First-principles data

Task: estimate the vdW-DF-cx result for the (010) surface of WMoGeSi3 (Amm2) (6.8 Å film).
Answer: calculated band gap 0.0 eV

Task: estimate the DFT (PBEsol) result for the (100) surface of tetragonal CeFeSi (P4/nmm) (slab thickness = 6.0 Å).
Answer: calculated band gap 0.0 eV

Task: estimate the DFT (PBEsol) result for monoclinic In2Al3Ga5N10 (Pm).
Answer: electron effective mass 0.23 m_e

Q: What does DFT (PBEsol) give for orthorhombic ordered Sn0.25Si0.75 (Fmm2)?
A: The lattice constant a is 4.019 Å, the lattice constant b is 9.611 Å, the lattice constant c is 10.16 Å, the density is 3.434 g/cm³, the mean distance to the nearest neighbour is 2.415 Å and the shortest distance between two atoms other than H is 2.370 Å.

Q: What does TPSS give for a neutral vacant titanium site (VTi) in rutile titanium dioxide (periodic cell with 24 atoms)?
A: The calculated widest gap near the Fermi level is 1.489 eV and the calculated gap between filled and empty levels is 0.368 eV.
As measured, undoped TiO2 (rutile, P42/mnm) has a band gap of 3.0 eV (bulk).

Q: What does PET-MAD-S 1.6 (machine-learned potential) give for trigonal ScInAlN3 (P3m1) (remark: without LO-TO splitting)?
A: The highest zone-center phonon is 714 cm-1.

Task: estimate the RPBE+D3 result for the (001) surface of rock-salt tin arsenide (slab thickness = 17.1 Å).
Answer: work function 4.2 eV

Q: What does DFT (PBEsol) give for triclinic Sc2YInAl2N6 (P1) (remark: doubtful: it includes the strain energy of another functional's geometry)?
A: The energy of mixing from ScInAlN3 and ScYAlN3 in the Cc structure is 5.749 meV/atom.